Calculated properties

| Compound | Symmetry | System | Functional | Result |
|---|---|---|---|---|
| Zr2SnC MAX phase | P63/mmc | - | DFT-r2SCAN | phonon free energy at 50 K 47 meV per atom; phonon free energy at 100 K 44 meV per atom; phonon free energy at 200 K 30 meV per atom; phonon free energy at 298 K 6 meV per atom; phonon free energy at 600 K -106 meV per atom; phonon free energy at 1000 K -312 meV per atom |
| YSc2Fe | P21/m | Y 3d core electrons, reference: yttrium, in space group 194 | DFT-r2SCAN | binding energy E_B (E_F = 0) 155.58 eV; BE shift -0.22 eV; ΔBE (initial-state contribution) -0.34 eV; core-hole screening contribution to the binding energy shift 0.12 eV |